Relaxed structures from a DFT study of Mn on Ge's site at the 90° Shockley partial in Ge (Fd-3m)

They can include metastable forms and reference structures, such as a clean host or a free molecule. Learned potentials proposed many of the starting structures, and made any amorphous part.

The defect in the dipole's cell (Ge575Mn, net moment 3 μB), relaxed in r2SCAN:
576
Lattice="19.6782 -19.7375 0.0104 21.9969 19.7375 -0.0297 0 0 16.0607" pbc="T T T"
Ge 20.503 -16.853 0.017
Ge 22.785 -16.016 0.015
Ge 15.733 -13.563 0.014
Ge 22.694 -13.558 0.009
Ge 18.052 -12.736 0.015
Ge 24.974 -12.692 0.005
Ge 11.014 -10.296 0.026
Ge 18.02 -10.269 0.01
Ge 24.947 -10.25 0
Ge 20.343 -9.45 0.007
Ge 20.374 -6.987 0.007
Ge 15.732 -6.159 0.003
Ge 22.699 -6.164 0.001
Ge 29.577 -6.191 0.013
Ge 8.613 -6.144 0.015
Ge 8.528 -3.667 0.002
Ge 15.834 -3.689 0.002
Ge 22.805 -3.701 0.002
Ge 29.611 -3.745 0.022
Ge 3.829 -2.877 0.025
Ge 18.207 -2.879 0
Ge 25.137 -2.878 -0.008
Ge 18.522 -0.426 0.007
Ge 1.127 0.417 0.035
Ge 35.523 2.822 0.005
Ge 7.673 2.919 -0.005
Ge 21.153 2.872 -0.005
Ge 14.359 3.02 0.014
Ge 30.62 3.586 0.039
Ge 23.501 3.702 -0.005
Ge 37.825 3.708 -0.003
Ge 16.662 3.766 -0.002
Ge 30.647 6.089 0.016
Ge 16.725 6.203 0
Ge 23.608 6.166 -0.011
Ge 32.997 6.936 -0.007
Ge 19.031 7.006 -0.011
Ge 25.951 6.976 0.003
Ge 25.987 9.447 0.012
Ge 19.053 9.455 -0.009
Ge 14.464 10.255 0.013
Ge 21.356 10.284 0.011
Ge 28.32 10.26 0.021
Ge 21.317 12.741 -0.003
Ge 28.291 12.739 0.003
Ge 16.724 13.506 -0.019
Ge 23.623 13.564 -0.005
Ge 23.522 16.025 -0.008
Ge 18.893 16.842 -0.01
Ge 31.922 -2.984 0.15
Ge 3.493 -0.413 0.085
Ge 7.95 0.45 0.074
Ge 14.436 12.687 0.052
Ge 13.925 0.642 0.273
Ge 32.483 -0.642 0.68
Ge 11.605 0.649 1.303
Ge 34.792 -0.63 1.723
Ge 11.043 3.001 1.839
Ge 12.197 -6.083 1.946
Ge 12.234 -3.577 1.876
Ge 24.34 0.405 1.933
Ge 8.716 7.068 1.934
Ge 17.045 -16.851 2.024
Ge 19.34 -16.013 2.026
Ge 19.234 -13.556 2.019
Ge 26.124 -13.526 1.997
Ge 14.503 -12.795 2.021
Ge 21.537 -12.731 2.015
Ge 14.503 -10.298 2.015
Ge 21.503 -10.273 2.011
Ge 28.376 -10.248 1.976
Ge 16.841 -9.463 2.022
Ge 30.689 -9.493 1.993
Ge 9.839 -9.437 2.033
Ge 23.806 -9.439 2.01
Ge 30.684 -7.075 2.004
Ge 16.875 -6.983 2.023
Ge 23.835 -6.987 2.009
Ge 9.844 -6.927 2.018
Ge 19.22 -6.17 2.017
Ge 26.145 -6.17 2
Ge 5.032 -3.69 2.039
Ge 19.327 -3.703 2.019
Ge 26.238 -3.716 2.002
Ge 35.222 -3.02 2.007
Ge 21.676 -2.875 2.007
Ge 28.55 -2.911 2.039
Ge 7.354 -2.828 2.046
Ge 14.678 -2.816 1.987
Ge 21.967 -0.42 1.986
Ge 28.807 -0.448 1.958
Ge 17.492 0.424 2.036
Ge 39.367 0.423 1.99
Ge 4.263 2.887 2.015
Ge 17.72 2.881 2.011
Ge 24.658 2.859 1.99
Ge 34.17 3.533 2.002
Ge 27.052 3.646 1.989
Ge 20.042 3.706 2.005
Ge 6.508 3.769 1.98
Ge 13.272 3.898 1.994
Ge 27.125 6.129 2
Ge 34.157 6.054 1.996
Ge 20.147 6.164 2.001
Ge 13.3 6.303 2.006
Ge 29.489 6.921 2.042
Ge 15.61 7.034 2.008
Ge 22.468 6.992 1.999
Ge 29.508 9.426 2.025
Ge 15.61 9.461 2.017
Ge 22.502 9.454 2.005
Ge 17.902 10.279 1.997
Ge 24.823 10.278 2.016
Ge 17.867 12.723 2.004
Ge 24.793 12.746 2.009
Ge 20.154 13.559 2.005
Ge 27.115 13.578 2.01
Ge 20.05 16.009 1.994
Ge 22.33 16.847 1.997
Ge 22.015 19.31 2.005
Ge 32.972 -6.281 2.098
Ge 15.178 -0.385 2.083
Ge 4.668 0.435 2.091
Ge 31.71 2.763 2.115
Ge 32.956 -3.857 2.158
Ge 7.083 -0.356 2.198
Ge 31.102 0.354 2.415
Ge 11.74 -0.357 3.607
Ge 35.757 0.354 3.827
Ge 11.129 -2.765 3.91
Ge 38.171 -0.435 3.937
Ge 27.664 0.383 3.937
Ge 9.886 3.854 3.86
Ge 9.872 6.277 3.918
Ge 20.512 -16.851 4.033
Ge 22.791 -16.01 4.032
Ge 15.725 -13.583 4.023
Ge 22.69 -13.558 4.023
Ge 18.046 -12.75 4.024
Ge 24.978 -12.728 4.015
Ge 11.004 -10.304 4.034
Ge 18.022 -10.283 4.023
Ge 24.94 -10.283 4.013
Ge 20.343 -9.461 4.019
Ge 27.234 -9.466 3.995
Ge 13.333 -9.429 4.013
Ge 20.376 -6.999 4.018
Ge 27.236 -7.038 4.007
Ge 13.35 -6.924 3.988
Ge 29.546 -6.307 4.01
Ge 22.696 -6.168 4.014
Ge 8.68 -6.057 4.035
Ge 15.713 -6.131 4.027
Ge 29.572 -3.901 4.024
Ge 36.335 -3.771 4.041
Ge 22.802 -3.71 4.01
Ge 15.788 -3.649 4.034
Ge 8.669 -3.535 4.027
Ge 3.798 -2.889 4.035
Ge 18.183 -2.864 4.027
Ge 25.124 -2.889 4.004
Ge 3.474 -0.424 4.039
Ge 25.352 -0.432 3.978
Ge 1.147 0.424 4.014
Ge 20.873 0.415 4.029
Ge 28.162 2.815 4.037
Ge 35.485 2.825 3.982
Ge 14.293 2.908 3.978
Ge 21.165 2.87 4.01
Ge 7.62 3.016 4.014
Ge 16.606 3.711 4.014
Ge 23.515 3.695 3.998
Ge 37.808 3.686 3.991
Ge 16.699 6.165 4.014
Ge 23.618 6.163 4.004
Ge 32.995 6.924 4.015
Ge 19.009 6.981 4.007
Ge 25.962 6.98 4.006
Ge 12.159 7.072 4.01
Ge 19.033 9.434 3.999
Ge 12.146 9.49 4.013
Ge 25.996 9.461 4.024
Ge 14.456 10.245 4.028
Ge 21.337 10.267 3.994
Ge 28.336 10.293 4.024
Ge 21.304 12.725 4.012
Ge 28.335 12.79 4.013
Ge 16.72 13.523 4.022
Ge 23.608 13.55 4.015
Ge 23.501 16.008 4.004
Ge 18.901 16.852 4
Ge 18.501 -0.411 4.083
Ge 14.034 0.446 4.062
Ge 30.64 6.081 4.085
Ge 14.45 12.666 4.071
Ge 31.801 -3.005 4.181
Ge 30.607 3.575 4.15
Ge 8.047 0.628 4.301
Ge 31.238 -0.652 4.718
Ge 10.358 0.639 5.341
Ge 28.917 -0.645 5.747
Ge 39.348 0.41 5.944
Ge 10.92 2.98 5.868
Ge 17.016 -16.864 6.034
Ge 19.319 -16.028 6.038
Ge 19.222 -13.567 6.036
Ge 26.123 -13.51 6.037
Ge 14.55 -12.742 6.03
Ge 21.527 -12.743 6.032
Ge 14.525 -10.263 6.017
Ge 21.492 -10.285 6.03
Ge 28.386 -10.259 5.998
Ge 23.796 -9.458 6.021
Ge 30.687 -9.461 6.034
Ge 9.833 -9.444 6.044
Ge 16.859 -9.448 6.027
Ge 16.889 -6.978 6.023
Ge 23.817 -7.01 6.023
Ge 30.681 -7.041 6.042
Ge 9.842 -6.939 6.038
Ge 19.231 -6.169 6.023
Ge 26.122 -6.205 6.015
Ge 12.191 -6.092 6.012
Ge 26.183 -3.768 6.018
Ge 5.013 -3.713 6.032
Ge 19.341 -3.707 6.021
Ge 12.22 -3.588 5.985
Ge 28.486 -3.023 6.005
Ge 21.688 -2.878 6.019
Ge 35.172 -2.921 6.028
Ge 7.315 -2.824 6.022
Ge 34.892 -0.453 5.952
Ge 21.985 -0.425 6.028
Ge 24.32 0.413 6.007
Ge 4.269 2.899 6.029
Ge 17.704 2.872 6.024
Ge 24.638 2.864 6.012
Ge 13.23 3.741 5.995
Ge 20.035 3.697 6.013
Ge 27.005 3.69 6.022
Ge 34.312 3.665 6.027
Ge 6.52 3.793 6.042
Ge 34.227 6.141 6.017
Ge 13.265 6.186 6.001
Ge 20.143 6.16 6.017
Ge 27.1 6.162 6.031
Ge 8.733 7.046 5.954
Ge 15.571 6.988 6.022
Ge 22.469 6.984 6.012
Ge 15.579 9.427 6.03
Ge 22.471 9.452 5.999
Ge 29.49 9.451 6.04
Ge 17.875 10.243 5.999
Ge 24.803 10.258 6.034
Ge 17.872 12.687 6.011
Ge 24.784 12.727 6.022
Ge 20.151 13.557 6.019
Ge 27.102 13.558 6.019
Ge 20.056 16.015 6.009
Ge 22.34 16.848 6.014
Ge 22.035 19.317 5.985
Ge 32.981 -6.267 6.086
Ge 32.955 -3.845 6.14
Ge 14.632 -2.816 6.067
Ge 6.801 -0.385 6.131
Ge 4.498 0.431 6.07
Ge 17.319 0.428 6.092
Ge 31.989 2.8 6.139
Ge 29.457 6.963 6.058
Ge 14.893 -0.348 6.201
Ge 32.614 0.387 6.433
Ge 10.227 -0.39 7.62
Ge 27.947 0.345 7.849
Ge 10.85 -2.803 7.916
Ge 36.04 0.381 7.925
Ge 9.89 3.842 7.91
Ge 20.503 -16.855 8.047
Ge 22.785 -16.018 8.044
Ge 15.733 -13.563 8.044
Ge 22.694 -13.559 8.04
Ge 18.052 -12.736 8.045
Ge 24.974 -12.693 8.036
Ge 18.02 -10.268 8.041
Ge 24.948 -10.25 8.032
Ge 13.343 -9.455 8.027
Ge 20.343 -9.45 8.037
Ge 27.25 -9.433 8.006
Ge 13.375 -6.967 8.003
Ge 20.374 -6.987 8.037
Ge 27.271 -6.993 8.023
Ge 15.73 -6.16 8.033
Ge 22.699 -6.164 8.032
Ge 29.578 -6.192 8.045
Ge 8.61 -6.145 8.044
Ge 36.326 -3.798 8.01
Ge 8.527 -3.667 8.031
Ge 15.832 -3.691 8.032
Ge 22.805 -3.701 8.032
Ge 18.205 -2.882 8.029
Ge 25.137 -2.878 8.023
Ge 18.52 -0.43 8.036
Ge 25.521 -0.432 7.955
Ge 38.342 -0.437 7.988
Ge 20.854 0.411 8.014
Ge 28.206 2.814 7.987
Ge 35.524 2.82 8.035
Ge 7.673 2.92 8.024
Ge 21.15 2.863 8.025
Ge 14.355 3.017 8.043
Ge 23.499 3.684 8.015
Ge 37.826 3.708 8.027
Ge 16.658 3.762 8.029
Ge 23.595 6.144 8.031
Ge 30.646 6.09 8.048
Ge 16.721 6.199 8.028
Ge 9.866 6.264 7.963
Ge 32.995 6.935 8.022
Ge 12.166 7.037 8.005
Ge 19.024 7.008 8.024
Ge 25.931 6.982 8.04
Ge 12.164 9.458 8.014
Ge 19.047 9.461 7.993
Ge 21.357 10.239 8.022
Ge 14.465 10.253 8.049
Ge 21.312 12.702 8.015
Ge 28.285 12.739 8.034
Ge 16.728 13.504 8.014
Ge 23.614 13.55 8.034
Ge 23.521 16.015 8.023
Ge 18.899 16.832 8.018
Ge 11.006 -10.297 8.051
Ge 29.612 -3.746 8.054
Ge 3.827 -2.879 8.056
Ge 3.491 -0.414 8.115
Ge 1.126 0.415 8.064
Ge 7.95 0.452 8.102
Ge 30.619 3.586 8.07
Ge 25.95 9.457 8.071
Ge 28.3 10.259 8.051
Ge 14.438 12.686 8.083
Ge 31.923 -2.985 8.182
Ge 13.923 0.639 8.303
Ge 32.483 -0.643 8.711
Ge 11.604 0.648 9.334
Ge 34.793 -0.633 9.753
Ge 12.23 -3.58 9.906
Ge 11.043 3.002 9.87
Ge 19.233 -13.556 10.049
Ge 26.124 -13.526 10.028
Ge 21.536 -12.731 10.045
Ge 14.5 -10.297 10.043
Ge 21.502 -10.273 10.041
Ge 28.379 -10.248 10.01
Ge 30.694 -9.494 10.028
Ge 23.806 -9.439 10.041
Ge 30.686 -7.075 10.036
Ge 23.834 -6.986 10.039
Ge 9.842 -6.927 10.047
Ge 19.219 -6.17 10.046
Ge 26.145 -6.169 10.031
Ge 12.196 -6.084 9.976
Ge 19.326 -3.702 10.049
Ge 26.237 -3.715 10.033
Ge 35.224 -3.021 10.038
Ge 21.675 -2.876 10.037
Ge 14.674 -2.822 10.017
Ge 21.967 -0.419 10.017
Ge 28.807 -0.448 9.988
Ge 24.339 0.407 9.965
Ge 39.367 0.42 10.019
Ge 4.264 2.888 10.045
Ge 17.707 2.863 10.04
Ge 24.655 2.864 10.021
Ge 34.171 3.531 10.032
Ge 20.023 3.678 10.032
Ge 27.049 3.651 10.019
Ge 6.509 3.769 10.01
Ge 13.273 3.898 10.025
Ge 20.143 6.128 10.022
Ge 27.119 6.135 10.03
Ge 34.157 6.054 10.025
Ge 13.303 6.304 10.037
Ge 15.614 7.035 10.038
Ge 22.429 6.991 10.007
Ge 8.717 7.068 9.965
Mn 22.514 9.447 10.026
Ge 15.628 9.462 10.05
Ge 17.929 10.274 10.025
Ge 17.877 12.719 10.034
Ge 24.816 12.761 10.045
Ge 20.17 13.541 10.031
Ge 27.129 13.599 10.043
Ge 20.055 15.996 10.023
Ge 22.332 16.845 10.027
Ge 22.015 19.309 10.035
Ge 17.045 -16.853 10.054
Ge 19.339 -16.014 10.055
Ge 14.502 -12.794 10.05
Ge 16.839 -9.463 10.05
Ge 9.835 -9.437 10.06
Ge 16.874 -6.983 10.052
Ge 32.975 -6.282 10.129
Ge 5.041 -3.674 10.07
Ge 28.55 -2.911 10.07
Ge 7.363 -2.818 10.077
Ge 15.172 -0.393 10.113
Ge 4.67 0.436 10.119
Ge 17.483 0.41 10.066
Ge 31.71 2.763 10.145
Ge 29.484 6.922 10.072
Ge 29.502 9.428 10.053
Ge 24.813 10.308 10.1
Ge 32.958 -3.859 10.19
Ge 7.087 -0.349 10.229
Ge 31.101 0.355 10.445
Ge 11.741 -0.356 11.638
Ge 11.132 -2.764 11.942
Ge 35.759 0.352 11.857
Ge 9.889 3.855 11.891
Ge 9.874 6.278 11.949
Ge 24.978 -12.728 12.046
Ge 24.939 -10.283 12.043
Ge 20.342 -9.46 12.049
Ge 27.232 -9.466 12.025
Ge 13.333 -9.429 12.042
Ge 20.376 -6.997 12.048
Ge 27.235 -7.038 12.037
Ge 13.35 -6.924 12.018
Ge 29.546 -6.306 12.04
Ge 22.696 -6.167 12.045
Ge 22.801 -3.708 12.041
Ge 25.123 -2.885 12.035
Ge 25.35 -0.426 12.011
Ge 38.174 -0.439 11.967
Ge 1.148 0.425 12.044
Ge 27.664 0.384 11.966
Ge 35.486 2.824 12.011
Ge 14.296 2.909 12.009
Ge 21.165 2.871 12.039
Ge 7.622 3.02 12.045
Ge 16.608 3.713 12.043
Ge 23.513 3.7 12.031
Ge 37.808 3.686 12.021
Ge 16.709 6.169 12.043
Ge 23.606 6.176 12.006
Ge 32.995 6.924 12.044
Ge 19.023 6.988 12.026
Ge 25.955 6.993 12.031
Ge 12.163 7.072 12.041
Ge 19.091 9.444 12.022
Ge 12.158 9.491 12.046
Ge 28.343 12.796 12.044
Ge 16.727 13.521 12.049
Ge 23.612 13.562 12.043
Ge 23.505 16.017 12.037
Ge 18.904 16.846 12.029
Ge 20.511 -16.849 12.062
Ge 22.791 -16.01 12.062
Ge 15.725 -13.583 12.052
Ge 22.69 -13.558 12.053
Ge 18.046 -12.75 12.054
Ge 11.005 -10.303 12.062
Ge 18.02 -10.283 12.052
Ge 8.686 -6.052 12.068
Ge 15.713 -6.131 12.058
Ge 29.572 -3.901 12.054
Ge 36.337 -3.774 12.073
Ge 15.787 -3.649 12.065
Ge 8.672 -3.531 12.058
Ge 3.803 -2.882 12.067
Ge 18.182 -2.865 12.059
Ge 3.476 -0.418 12.07
Ge 18.5 -0.411 12.114
Ge 14.035 0.447 12.092
Ge 20.873 0.414 12.061
Ge 28.16 2.816 12.065
Ge 30.641 6.082 12.113
Ge 26.031 9.478 12.05
Ge 14.475 10.244 12.063
Ge 21.411 10.283 12.053
Ge 28.365 10.299 12.068
Ge 14.455 12.666 12.102
Ge 21.309 12.73 12.059
Ge 31.801 -3.004 12.21
Ge 30.606 3.576 12.18
Ge 8.049 0.632 12.333
Ge 31.237 -0.652 12.748
Ge 10.359 0.64 13.372
Ge 28.916 -0.644 13.776
Ge 10.922 2.982 13.899
Ge 14.526 -10.263 14.047
Ge 28.387 -10.258 14.027
Ge 26.122 -6.205 14.044
Ge 12.194 -6.09 14.044
Ge 26.182 -3.768 14.048
Ge 12.222 -3.587 14.017
Ge 28.485 -3.022 14.035
Ge 34.893 -0.452 13.982
Ge 24.319 0.42 14.041
Ge 39.348 0.411 13.974
Ge 24.636 2.875 14.049
Ge 13.233 3.743 14.026
Ge 20.038 3.701 14.043
Ge 34.228 6.142 14.047
Ge 13.27 6.189 14.032
Ge 20.149 6.164 14.039
Ge 27.103 6.162 14.048
Ge 8.733 7.047 13.984
Ge 22.474 6.991 14.033
Ge 17.915 10.244 14.032
Ge 17.877 12.688 14.042
Ge 24.79 12.732 14.046
Ge 27.108 13.562 14.049
Ge 20.057 16.026 14.048
Ge 22.341 16.856 14.044
Ge 22.036 19.323 14.016
Ge 17.015 -16.863 14.064
Ge 19.319 -16.028 14.068
Ge 19.222 -13.567 14.066
Ge 26.123 -13.509 14.068
Ge 14.551 -12.741 14.06
Ge 21.527 -12.743 14.063
Ge 21.491 -10.285 14.06
Ge 23.794 -9.458 14.05
Ge 30.687 -9.461 14.061
Ge 9.848 -9.443 14.079
Ge 16.859 -9.447 14.057
Ge 16.89 -6.978 14.054
Ge 23.816 -7.009 14.053
Ge 30.682 -7.04 14.071
Ge 9.846 -6.937 14.071
Ge 32.981 -6.267 14.113
Ge 19.232 -6.168 14.054
Ge 5.016 -3.709 14.063
Ge 19.341 -3.706 14.053
Ge 21.688 -2.876 14.05
Ge 35.172 -2.921 14.057
Ge 7.318 -2.821 14.054
Ge 14.633 -2.814 14.098
Ge 21.985 -0.422 14.062
Ge 4.5 0.434 14.103
Ge 17.321 0.43 14.123
Ge 4.269 2.901 14.06
Ge 17.707 2.875 14.054
Ge 27.006 3.691 14.05
Ge 34.312 3.666 14.057
Ge 6.52 3.794 14.073
Ge 15.579 6.99 14.051
Ge 29.462 6.964 14.087
Ge 15.605 9.429 14.064
Ge 22.498 9.459 14.07
Ge 29.514 9.452 14.078
Ge 24.829 10.262 14.059
Ge 20.15 13.571 14.056
Ge 32.955 -3.845 14.17
Ge 6.803 -0.383 14.161
Ge 14.895 -0.346 14.232
Ge 31.989 2.8 14.168
Ge 32.613 0.388 14.462
Ge 10.228 -0.39 15.651
Ge 10.851 -2.802 15.948
Ge 27.947 0.345 15.879
Ge 9.89 3.842 15.94
Ge 27.249 -9.433 16.034
Ge 13.378 -6.966 16.035
Ge 36.324 -3.796 16.04
Ge 25.522 -0.433 15.986
Ge 38.34 -0.429 16.019
Ge 20.856 0.419 16.047
Ge 36.037 0.385 15.956
Ge 28.208 2.814 16.016
Ge 9.866 6.263 15.992
Ge 12.166 7.037 16.034
Ge 12.163 9.457 16.039
Ge 13.349 -9.454 16.06
Ge 27.27 -6.993 16.052
